First-principles data

- Hf2Ti5N7 (space group Immm, No. 71): PET-OMAD-S (machine-learned potential) modulus of rigidity (Hill average) 147.7 GPa, Young's modulus (Voigt–Reuss–Hill average) 371.6 GPa, Poisson's ratio (Hill) 0.258, longitudinal sound speed in the polycrystalline material 7.389 km s⁻¹, polycrystalline shear wave velocity 4.222 km s⁻¹, Debye temperature from elastic constants 649.7 K
- silver perrhenate scheelite: r2SCAN meta-GGA modulus of rigidity (Hill average) 12.74 GPa, Young's modulus (Voigt–Reuss–Hill average) 35.12 GPa, C11 66.84 GPa, C12 31.61 GPa, C13 42.68 GPa